Relaxed structures from a DFT study of interstitial O near the interface of amorphous Al2O3 on amorphous In3GaZn2O8

They can include metastable forms and reference structures, such as a clean host or a free molecule. Learned potentials proposed many of the starting structures, and made any amorphous part.

A periodic cell (Al52Ga10In30O159Zn20, charge +1, net moment 1 μB), relaxed in HSE06:
271
Lattice="11 0 0 0 11 0 0 0 26.1985" pbc="T T T"
O 0.324 10.061 0.211
O 7.535 9.464 0.255
In 8.234 3.514 0.411
O 5.518 7.173 0.591
In 2.581 3.748 0.664
Zn 6.921 0.227 0.798
Zn 3.601 0.344 0.782
O 9.256 5.16 0.997
Ga 5.737 5.297 1.036
O 5.998 3.197 1.143
In 3.461 7.463 1.09
O 1.315 7.715 1.139
In 9.385 9.097 1.082
O 3.871 5.218 1.416
In 0.108 6.012 1.41
Zn 0.061 2.403 1.622
O 9.189 2.251 1.713
O 3.275 9.669 1.738
O 3.308 2.035 1.929
Zn 1.34 9.721 1.95
O 1.06 3.959 2.272
O 5.861 0.13 2.431
O 9.476 7.484 2.39
O 0.875 0.788 2.585
O 8.875 10.501 2.587
O 6.554 5.674 2.725
Zn 8.492 5.716 2.699
In 5.362 2.131 2.777
O 3.941 7.267 3.137
Zn 4.139 5.18 3.416
Ga 10.338 0.084 3.524
Ga 2.359 1.529 3.484
Zn 8.894 2.711 3.543
O 0.588 6.494 3.594
O 0.263 9.435 3.632
In 4.29 9.445 3.555
O 7.176 1.963 3.937
O 9.467 4.498 4.005
Ga 10.231 7.732 4.093
In 7.283 10.707 4.144
O 4.746 3.517 4.188
O 6.163 8.941 4.186
O 3.542 0.336 4.284
In 0.669 4.43 4.302
Zn 2.333 7.099 4.266
In 6.467 6.911 4.532
O 10.062 1.491 4.626
O 2.674 5.268 4.822
O 1.788 2.571 4.898
O 8.572 7.146 4.985
O 2.957 8.693 5.206
Zn 1.21 9.495 5.373
In 6.338 2.877 5.608
O 6.902 4.984 5.632
O 8.862 10.188 5.58
O 10.873 8.096 5.88
Zn 4.363 0.48 6.028
O 6.391 0.505 5.987
In 8.988 4.995 6.033
In 3.144 3.864 6.181
O 5.196 6.922 6.198
O 0.125 4.845 6.283
In 9.186 1.053 6.494
Zn 1.181 1.605 6.55
O 4.531 2.365 6.582
O 8.144 2.95 6.748
In 8.922 8.414 6.799
O 1.199 10.666 6.861
Zn 0.403 6.57 7.041
In 3.92 8.222 7.06
Zn 5.901 5.471 7.241
O 10.621 2.017 7.553
O 9.379 6.426 7.627
O 4.379 10.234 7.561
O 2.145 2.844 7.777
O 1.808 7.759 7.854
O 7.217 8.745 7.915
O 4.202 4.71 7.996
In 6.496 10.758 7.978
Ga 0.962 9.474 8.205
O 8.408 0.556 8.417
In 4.047 2.529 8.654
In 7.788 2.795 8.829
O 10.221 9.166 8.784
O 5.986 1.717 8.892
O 6.844 4.85 8.87
In 0.38 3.057 9.118
O 4.447 7.939 9.143
Zn 8.647 5.621 9.224
O 9.431 3.871 9.759
Zn 2.248 7.522 9.787
In 6.599 8.126 9.787
O 1.88 9.649 9.813
In 4.021 10.014 9.776
O 3.444 0.985 9.899
In 4.802 5.305 9.917
In 9.326 0.181 10.226
O 6.11 10.138 10.158
Ga 10.13 8.121 10.333
O 10.987 1.347 10.406
O 1.758 3.944 10.383
O 8.51 7.221 10.399
Zn 1.694 0.511 10.569
O 4.607 3.351 10.644
O 0.502 6.991 10.676
O 7.932 1.722 10.837
Zn 5.895 1.586 10.867
O 3.196 6.367 11.014
O 6.018 6.514 11.079
Ga 3.018 3.076 11.534
O 9.816 9.561 11.531
In 9.034 3.088 11.871
In 1.359 5.448 11.855
O 3.769 9.493 11.979
O 2.155 1.601 12.168
Zn 7.811 6.526 12.161
In 4.523 7.434 12.262
O 10.884 3.798 12.478
O 5.395 1.201 12.669
O 7.937 4.659 12.671
O 6.242 8.495 12.747
Zn 5.555 10.307 12.771
O 2.865 4.32 12.87
Ga 0.605 1.995 13.011
O 9.864 1.436 13.164
Ga 9.877 9.022 13.31
O 8.693 7.622 13.541
In 2.508 9.299 13.583
O 1.269 0.102 13.829
O 0.594 8.478 13.82
O 0.654 5.786 13.886
O 3.46 7.458 14.005
Ga 5.899 2.034 14.199
O 5.654 3.881 14.233
Al 10.89 4.276 14.21
Al 7.478 4.247 14.329
Zn 3.849 4.505 14.418
O 7.694 2.449 14.475
In 7.088 8.494 14.637
O 0.873 2.886 14.653
O 6.314 10.434 14.69
O 9.405 9.959 14.859
O 0.774 0.094 15.022
Al 0.648 7.12 14.965
O 9.383 4.521 15.066
In 9.168 1.111 15.17
O 7.23 5.724 15.396
O 2.922 9.384 15.64
O 5.24 1.57 15.922
O 10.147 7.273 15.911
Al 3.599 7.6 15.866
O 4.021 5.758 15.976
Al 8.915 5.987 16.006
O 5.568 7.683 15.985
O 1.877 6.826 16.148
O 2.99 3.505 16.249
Al 6.14 0.063 16.304
Al 1.187 2.611 16.4
Al 9.714 8.984 16.351
Al 5.734 5.859 16.454
Al 1.817 10.434 16.507
O 8.031 8.481 16.647
O 10.365 2.079 16.654
Al 2.331 5.158 16.716
O 7.824 0.408 16.777
O 2.033 1.132 16.889
Al 4.524 2.858 16.953
O 0.628 4.292 16.963
O 0.238 9.676 17.053
O 5.721 4.171 17.239
Al 9.768 3.581 17.402
O 5.445 9.853 17.401
Al 6.495 8.284 17.517
O 8.862 5.159 17.564
O 8.036 2.88 17.841
O 3.755 7.775 17.852
O 6.583 6.42 17.994
Al 7.246 4.434 18.14
O 2.557 10.24 18.227
Al 7.904 1.221 18.343
Al 4.07 9.4 18.395
O 4.186 2.039 18.457
O 2.486 5.308 18.46
Al 2.524 1.177 18.747
Al 0.767 9.611 18.794
O 1.41 2.591 18.851
Al 2.661 6.961 18.981
Al 1.076 4.372 19.149
O 6.451 0.614 19.166
O 10.19 3.504 19.189
O 1.287 7.997 19.223
O 6.77 8.559 19.265
O 9.315 0.894 19.371
O 10.108 9.101 19.37
O 0.001 5.762 19.462
O 0.772 0.226 19.597
Al 10.868 1.865 19.57
Al 7.17 6.823 19.715
O 7.465 4.75 19.885
Al 5.061 1.56 19.977
Al 9.394 5.047 19.969
Al 10.611 7.436 19.961
O 8.88 6.815 20.05
O 4.485 9.375 20.158
Al 6.338 10.015 20.316
Al 9.435 10.391 20.313
O 3.336 0.892 20.397
O 3.41 6.786 20.559
O 1.804 4.34 20.932
O 5.898 6.407 20.891
O 5.885 2.851 20.979
O 7.924 10.245 21.093
O 0.407 1.93 21.304
Al 6.102 4.65 21.341
Al 4.794 7.78 21.323
O 5.533 0.388 21.389
Al 0.911 0.22 21.524
Al 3.752 10.5 21.5
O 9.81 4.646 21.643
O 2.029 9.847 21.558
Al 2.916 5.52 21.675
O 0.1 7.437 21.664
O 10.363 10.449 21.782
O 6.127 8.814 21.965
Al 1.337 3.12 22.119
O 4.329 4.586 22.223
Al 6.484 1.692 22.319
Al 1.654 8.176 22.412
Al 0.075 5.766 22.55
O 3.579 8.303 22.584
O 8.14 2.309 22.702
Al 7.502 9.596 22.676
O 7.147 4.866 22.84
O 1.852 6.329 22.82
O 2.73 2.435 23.022
Al 8.79 4.121 22.995
O 3.942 10.937 23.3
O 0.994 0.448 23.449
O 0.605 4.073 23.357
Al 4.116 3.408 23.528
O 8.919 8.903 23.482
Al 10.382 9.995 23.463
O 6.98 0.099 23.564
O 5.552 2.39 23.695
O 9.758 5.885 23.773
Al 2.624 0.884 23.902
O 0.698 8.83 23.871
O 4.963 6.463 24.049
Al 6.5 5.774 24.236
Al 4.097 7.925 24.213
Al 8.537 1.542 24.272
Al 5.373 10.82 24.348
Al 9.191 7.38 24.426
O 9.799 0.327 24.579
O 9.319 3.358 24.61
O 7.499 7.122 24.845
O 5.343 9.114 24.809
Al 0.048 3.835 24.989
O 3.985 3.386 25.308
O 2.772 8.054 25.343
Al 0.506 0.596 25.365
O 2.322 0.612 25.57
Al 5.665 2.587 25.595
O 6.558 4.625 25.579
Al 0.975 8.412 25.628
O 7.436 1.793 25.65
O 5.164 0.768 25.835
O 10.217 7.781 25.791
Al 6.5 8.223 25.819
O 0.425 2.312 25.861
O 1.013 4.926 25.983

A periodic cell (Al52Ga10In30O159Zn20), relaxed in HSE06:
271
Lattice="11 0 0 0 11 0 0 0 26.1985" pbc="T T T"
O 0.333 10.06 0.209
O 7.539 9.461 0.255
In 8.25 3.515 0.4
O 5.534 7.18 0.619
In 2.584 3.748 0.66
Zn 6.927 0.221 0.807
Zn 3.606 0.335 0.776
O 9.253 5.159 1.026
Ga 5.746 5.297 1.048
O 5.999 3.193 1.146
In 3.466 7.459 1.099
O 1.316 7.708 1.141
In 9.383 9.084 1.089
O 3.875 5.217 1.419
In 0.108 6.007 1.423
Zn 0.063 2.41 1.617
O 9.191 2.25 1.716
O 3.278 9.668 1.749
O 3.311 2.03 1.923
Zn 1.341 9.711 1.943
O 1.058 3.967 2.274
O 5.861 0.123 2.437
O 9.476 7.476 2.406
O 0.875 0.788 2.575
O 8.864 10.493 2.585
Zn 8.479 5.715 2.724
In 5.368 2.123 2.777
O 6.54 5.664 2.753
O 3.921 7.26 3.151
Zn 4.14 5.171 3.422
Ga 10.336 0.083 3.499
Ga 2.362 1.526 3.477
Zn 8.886 2.698 3.548
O 0.589 6.492 3.619
O 0.253 9.43 3.62
In 4.281 9.436 3.575
O 7.17 1.948 3.955
O 9.453 4.484 4.024
Ga 10.218 7.721 4.116
O 4.744 3.502 4.185
O 6.158 8.923 4.179
In 7.272 10.692 4.164
O 3.529 0.33 4.298
In 0.664 4.422 4.31
Zn 2.339 7.091 4.314
O 10.041 1.463 4.622
In 6.455 6.902 4.579
O 2.679 5.254 4.836
O 1.786 2.568 4.882
O 8.563 7.134 5
O 2.975 8.695 5.237
Zn 1.217 9.486 5.334
In 6.322 2.878 5.615
O 8.827 10.158 5.609
O 6.871 4.987 5.671
O 10.87 8.092 5.894
O 6.353 0.472 6
Zn 4.337 0.493 6.055
In 8.97 4.96 6.056
In 3.13 3.865 6.214
O 0.12 4.813 6.29
O 5.192 6.953 6.258
In 9.165 1.025 6.5
Zn 1.176 1.571 6.51
O 4.535 2.38 6.609
O 8.118 2.929 6.754
In 8.902 8.393 6.846
O 1.163 10.636 6.83
Zn 0.39 6.536 7.041
In 3.923 8.265 7.135
Zn 5.862 5.474 7.292
O 10.616 2.027 7.474
O 9.359 6.393 7.623
O 4.317 10.312 7.65
O 2.146 2.791 7.75
O 1.825 7.676 7.823
O 7.19 8.733 7.969
In 6.456 10.746 8.01
O 4.173 4.705 8.058
Ga 0.944 9.363 8.111
O 8.375 0.554 8.427
In 4.027 2.531 8.691
O 10.219 9.077 8.741
In 7.77 2.781 8.847
O 5.954 1.694 8.941
O 6.823 4.823 8.898
In 0.351 3.049 9.066
Zn 8.625 5.608 9.242
O 4.399 8.005 9.21
O 9.43 3.858 9.694
O 1.902 9.611 9.676
Zn 2.297 7.492 9.797
In 6.56 8.142 9.866
In 3.985 10.111 9.925
In 4.816 5.247 10.014
O 3.234 1.141 10.102
O 6.104 10.172 10.176
In 9.227 0.127 10.253
Zn 1.416 0.38 10.337
O 10.841 1.372 10.318
Ga 10.154 8.055 10.326
O 1.783 3.753 10.377
O 8.504 7.2 10.403
O 0.543 6.931 10.632
O 4.647 3.295 10.675
O 7.96 1.732 10.898
Zn 5.965 1.694 10.954
O 3.211 6.305 11.056
O 6 6.52 11.127
Ga 3.004 2.789 11.464
O 9.813 9.524 11.5
In 1.429 5.326 11.849
In 9.206 3.034 11.874
O 3.837 9.469 11.995
O 1.777 0.148 12.22
Zn 7.84 6.455 12.172
In 4.492 7.461 12.331
O 10.833 4.042 12.433
O 7.922 4.573 12.614
O 5.374 1.2 12.697
O 2.252 1.458 12.656
O 2.89 4.06 12.808
O 6.27 8.495 12.762
Zn 5.555 10.299 12.813
O 9.966 1.442 13.318
Ga 9.921 8.991 13.303
O 8.721 7.592 13.52
In 2.429 9.546 13.628
O 0.621 8.416 13.728
Ga 0.735 1.404 13.751
O 0.921 5.686 14.013
O 3.362 7.581 14.004
Ga 5.883 2.049 14.219
O 5.653 3.891 14.24
Al 10.951 4.256 14.16
Al 7.497 4.233 14.293
Zn 3.804 4.438 14.374
O 7.682 2.439 14.497
In 7.15 8.515 14.63
O 6.362 10.463 14.698
O 1.237 10.966 14.727
O 0.902 2.92 14.775
O 9.4 9.944 14.836
Al 0.758 7.121 14.934
O 9.433 4.527 15.015
In 9.095 1.091 15.242
O 7.262 5.713 15.366
O 3.056 9.421 15.721
Al 3.616 7.665 15.841
O 5.227 1.581 15.942
O 4.029 5.788 15.885
Al 8.965 5.982 15.948
O 10.207 7.266 15.852
O 5.609 7.696 15.962
O 1.906 6.905 16.226
Al 6.127 0.073 16.309
O 2.998 3.548 16.289
Al 9.77 8.966 16.313
Al 1.816 10.535 16.345
Al 5.742 5.872 16.395
Al 1.204 2.663 16.529
O 8.079 8.474 16.646
O 10.359 2.082 16.701
Al 2.371 5.221 16.704
O 7.803 0.42 16.817
O 2.045 1.176 16.938
Al 4.525 2.884 16.97
O 0.267 9.716 16.993
O 0.637 4.329 17.078
O 5.717 4.201 17.224
Al 9.757 3.594 17.422
O 5.484 9.861 17.415
O 8.875 5.176 17.528
Al 6.522 8.286 17.504
O 8.018 2.909 17.852
O 3.829 7.773 17.874
O 6.603 6.422 17.975
Al 7.246 4.489 18.115
O 2.568 10.276 18.239
Al 7.896 1.255 18.368
Al 4.067 9.422 18.353
O 4.194 2.068 18.478
O 2.531 5.331 18.46
Al 2.528 1.172 18.744
Al 0.809 9.638 18.72
O 1.409 2.605 18.858
Al 2.688 6.989 18.963
Al 1.084 4.404 19.087
O 6.449 0.637 19.185
O 10.171 3.518 19.207
O 1.309 8.022 19.202
O 6.79 8.565 19.261
O 10.135 9.118 19.326
O 9.31 0.917 19.385
O 0.014 5.781 19.468
O 0.762 0.234 19.596
Al 10.868 1.884 19.571
Al 7.186 6.834 19.703
O 7.471 4.781 19.876
Al 10.637 7.463 19.937
Al 5.059 1.584 19.985
Al 9.409 5.068 19.972
O 8.897 6.835 20.049
O 4.501 9.403 20.148
Al 6.349 10.03 20.296
Al 9.459 10.393 20.287
O 3.334 0.921 20.418
O 3.413 6.812 20.56
O 1.814 4.354 20.921
O 5.909 6.431 20.891
O 5.891 2.877 20.984
O 7.942 10.245 21.073
O 0.415 1.934 21.309
Al 6.113 4.677 21.333
Al 4.799 7.809 21.299
O 5.545 0.41 21.401
Al 0.922 0.221 21.496
Al 3.767 10.52 21.491
O 9.811 4.662 21.648
O 0.118 7.454 21.649
O 2.05 9.858 21.57
Al 2.92 5.535 21.66
O 10.376 10.445 21.769
O 6.131 8.835 21.971
Al 1.352 3.133 22.101
O 4.335 4.607 22.229
Al 6.485 1.719 22.311
Al 1.669 8.181 22.402
Al 0.084 5.778 22.537
O 3.594 8.296 22.59
O 8.143 2.316 22.704
Al 7.522 9.606 22.657
O 7.154 4.876 22.844
O 1.859 6.335 22.819
O 2.736 2.441 23.024
Al 8.797 4.123 22.996
O 0.615 4.076 23.348
O 3.954 10.941 23.301
O 0.994 0.44 23.455
Al 4.121 3.42 23.526
O 8.933 8.912 23.476
Al 10.404 10.003 23.451
O 7.007 0.105 23.574
O 5.561 2.402 23.699
O 9.779 5.901 23.775
Al 2.627 0.883 23.893
O 0.706 8.824 23.871
O 4.967 6.455 24.104
Al 6.51 5.775 24.246
Al 4.101 7.922 24.217
Al 8.517 1.511 24.262
Al 5.387 10.817 24.342
Al 9.202 7.392 24.42
O 9.802 0.326 24.577
O 9.323 3.369 24.612
O 7.51 7.127 24.846
O 5.346 9.114 24.816
Al 0.056 3.836 24.977
O 3.993 3.39 25.31
Al 0.511 0.597 25.358
O 2.78 8.057 25.354
O 2.33 0.619 25.566
Al 5.668 2.583 25.598
O 6.577 4.631 25.595
Al 0.978 8.41 25.627
O 7.441 1.792 25.655
O 5.173 0.763 25.833
O 10.218 7.784 25.797
Al 6.502 8.22 25.821
O 0.43 2.314 25.859
O 1.012 4.924 25.986

A periodic cell (Al52Ga10In30O159Zn20), relaxed in HSE06:
271
Lattice="11 0 0 0 11 0 0 0 26.1985" pbc="T T T"
O 0.364 10.075 0.213
O 7.567 9.477 0.25
In 8.271 3.539 0.399
O 5.549 7.188 0.605
In 2.604 3.747 0.659
Zn 6.974 0.24 0.816
Zn 3.647 0.336 0.786
O 9.272 5.182 1.024
Ga 5.761 5.307 1.047
O 6.028 3.207 1.143
In 3.486 7.468 1.101
O 1.337 7.721 1.145
In 9.409 9.101 1.086
O 3.891 5.223 1.415
In 0.129 6.019 1.425
Zn 0.077 2.421 1.62
O 9.206 2.268 1.713
O 3.296 9.671 1.755
O 3.326 2.038 1.924
Zn 1.359 9.726 1.958
O 1.075 3.975 2.277
O 5.88 0.139 2.427
O 9.474 7.498 2.406
O 0.884 0.8 2.575
O 8.873 10.514 2.573
O 6.551 5.676 2.749
Zn 8.488 5.734 2.723
In 5.387 2.136 2.772
O 3.929 7.254 3.156
Zn 4.133 5.165 3.421
Ga 10.345 0.093 3.499
Ga 2.369 1.541 3.479
Zn 8.888 2.706 3.547
O 0.579 6.497 3.61
O 0.26 9.443 3.629
In 4.265 9.43 3.598
O 7.179 1.957 3.964
O 9.452 4.492 4.02
Ga 10.209 7.732 4.116
O 4.751 3.503 4.176
O 6.146 8.926 4.189
In 7.261 10.698 4.157
O 3.523 0.332 4.292
In 0.659 4.428 4.311
Zn 2.325 7.09 4.295
O 10.05 1.473 4.623
In 6.436 6.898 4.582
O 2.676 5.258 4.834
O 1.779 2.575 4.887
O 8.544 7.133 4.998
O 2.946 8.683 5.232
Zn 1.191 9.48 5.376
In 6.308 2.879 5.625
O 8.809 10.161 5.595
O 6.857 4.992 5.681
O 10.837 8.097 5.888
Zn 4.317 0.509 6.048
O 6.336 0.487 5.994
In 8.961 4.973 6.05
In 3.103 3.889 6.239
O 0.113 4.844 6.284
O 5.177 6.945 6.27
In 9.144 1.037 6.481
Zn 1.158 1.587 6.519
O 4.507 2.395 6.609
O 8.117 2.941 6.75
In 8.867 8.4 6.841
O 1.176 10.651 6.856
Zn 0.367 6.568 7.054
In 3.887 8.242 7.129
Zn 5.852 5.468 7.311
O 10.598 1.98 7.516
O 9.344 6.402 7.633
O 4.299 10.277 7.594
O 2.109 2.822 7.755
O 1.782 7.752 7.851
O 7.175 8.732 8.006
In 6.423 10.74 8
O 4.15 4.717 8.07
Ga 0.921 9.459 8.197
O 8.342 0.544 8.387
In 3.989 2.521 8.7
O 10.166 9.108 8.731
In 7.763 2.755 8.849
O 5.939 1.706 8.924
O 6.798 4.794 8.913
In 0.348 2.984 9.115
Zn 8.61 5.557 9.221
O 4.357 8.023 9.235
O 9.418 3.813 9.703
Zn 2.223 7.507 9.804
O 1.791 9.638 9.819
In 3.928 10.094 9.839
In 6.53 8.157 9.921
O 3.243 1.047 9.965
In 4.776 5.204 10.037
In 9.242 0.067 10.167
O 6.034 10.19 10.158
Ga 10.092 8.01 10.265
O 10.844 1.298 10.378
O 1.769 3.756 10.394
O 8.45 7.15 10.382
O 0.474 6.896 10.606
Zn 1.505 0.429 10.676
O 4.572 3.255 10.697
Zn 5.942 1.641 10.927
O 7.954 1.643 10.888
O 3.15 6.312 11.029
O 5.949 6.485 11.15
O 9.768 9.46 11.443
Ga 2.95 2.812 11.568
In 1.367 5.326 11.84
In 9.22 2.905 11.889
O 3.626 9.549 12.004
Zn 7.803 6.283 12.103
O 2.085 1.345 12.313
In 4.396 7.494 12.258
O 10.812 3.991 12.436
O 7.906 4.442 12.604
O 6.139 8.6 12.611
O 5.3 1.252 12.686
O 2.868 4.145 12.838
Zn 5.395 10.367 12.784
Ga 9.79 8.87 13.2
O 10.051 1.397 13.361
O 8.579 7.478 13.449
Ga 0.866 1.485 13.638
In 2.39 9.463 13.671
O 0.517 8.459 13.769
O 0.804 5.736 13.982
O 3.327 7.546 13.979
Ga 5.891 1.997 14.233
Al 10.923 4.254 14.156
O 5.649 3.838 14.27
Al 7.494 4.162 14.3
Zn 3.81 4.407 14.398
O 7.698 2.366 14.5
In 6.991 8.503 14.495
O 1.412 0.029 14.64
O 9.092 9.856 14.6
O 0.954 2.95 14.743
O 6.202 10.445 14.671
O 9.41 4.515 15.026
Al 0.683 7.137 14.959
In 9.176 1.041 15.252
O 7.219 5.656 15.347
O 3.128 9.406 15.717
O 10.117 7.309 15.835
Al 3.612 7.635 15.818
O 3.994 5.766 15.895
Al 8.895 5.988 15.926
O 5.528 7.646 15.894
O 5.21 1.559 15.961
Al 9.434 8.954 16.112
O 1.884 6.919 16.206
Al 6.116 0.051 16.295
O 3.005 3.55 16.296
Al 2.028 10.638 16.301
Al 5.718 5.822 16.373
Al 1.22 2.697 16.506
O 7.88 8.353 16.519
O 10.398 2.141 16.674
Al 2.36 5.23 16.707
O 7.802 0.392 16.777
O 10.285 10.278 16.898
O 2.095 1.234 16.953
Al 4.522 2.869 16.979
O 0.606 9.72 17.037
O 0.662 4.366 17.061
O 5.718 4.174 17.224
Al 9.764 3.621 17.405
O 5.485 9.844 17.4
O 8.862 5.191 17.515
Al 6.4 8.225 17.473
O 8.039 2.899 17.837
O 3.894 7.774 17.896
O 6.558 6.396 17.96
Al 7.249 4.473 18.108
Al 7.933 1.233 18.335
O 2.684 10.342 18.275
Al 4.123 9.422 18.402
O 4.221 2.087 18.51
O 2.564 5.34 18.46
Al 2.565 1.216 18.791
Al 0.976 9.67 18.84
O 1.439 2.645 18.878
Al 2.778 6.974 18.995
Al 1.114 4.43 19.096
O 6.482 0.627 19.168
O 10.191 3.55 19.191
O 1.425 8.027 19.249
O 6.779 8.553 19.22
O 9.347 0.936 19.382
O 10.287 9.152 19.375
O 0.047 5.808 19.454
O 0.843 0.295 19.61
Al 10.892 1.921 19.575
Al 7.211 6.839 19.675
O 7.503 4.797 19.861
Al 10.693 7.483 19.937
Al 5.108 1.588 19.998
Al 9.435 5.099 19.958
O 8.93 6.869 20.008
O 4.541 9.408 20.179
Al 6.392 10.026 20.282
Al 9.517 10.411 20.277
O 3.381 0.95 20.464
O 3.49 6.799 20.589
O 1.841 4.39 20.937
O 5.968 6.442 20.902
O 5.943 2.886 20.987
O 7.994 10.207 21.04
O 0.43 1.975 21.319
Al 6.159 4.688 21.334
Al 4.856 7.809 21.334
O 5.609 0.413 21.401
Al 0.957 0.269 21.527
Al 3.801 10.525 21.51
O 9.841 4.695 21.638
O 2.065 9.879 21.553
Al 2.964 5.545 21.69
O 0.151 7.464 21.656
O 10.402 10.5 21.781
O 6.178 8.84 21.987
Al 1.383 3.161 22.11
O 4.38 4.61 22.237
Al 6.535 1.73 22.313
Al 1.699 8.205 22.405
Al 0.119 5.798 22.539
O 3.623 8.343 22.591
Al 7.57 9.62 22.645
O 8.189 2.335 22.706
O 7.192 4.887 22.848
O 1.899 6.363 22.832
O 2.764 2.467 23.034
Al 8.839 4.148 22.996
O 3.994 10.966 23.306
O 0.64 4.102 23.353
O 1.043 0.47 23.455
Al 4.163 3.425 23.529
O 8.973 8.926 23.475
Al 10.433 10.021 23.453
O 7.057 0.117 23.567
O 5.598 2.404 23.7
O 9.806 5.915 23.775
Al 2.673 0.911 23.907
O 0.742 8.852 23.873
O 5.002 6.492 24.062
Al 6.537 5.795 24.24
Al 4.128 7.952 24.219
Al 8.562 1.536 24.266
Al 5.434 10.838 24.341
Al 9.229 7.406 24.422
O 9.846 0.346 24.581
O 9.358 3.385 24.617
O 7.538 7.144 24.847
O 5.373 9.137 24.821
Al 0.088 3.854 24.983
O 4.024 3.396 25.311
Al 0.552 0.611 25.365
O 2.806 8.07 25.357
O 2.369 0.629 25.575
Al 5.7 2.591 25.6
O 6.592 4.651 25.589
Al 1.007 8.427 25.631
O 7.476 1.809 25.652
O 5.208 0.776 25.835
O 10.248 7.8 25.794
Al 6.527 8.236 25.821
O 0.472 2.332 25.863
O 1.041 4.941 25.991
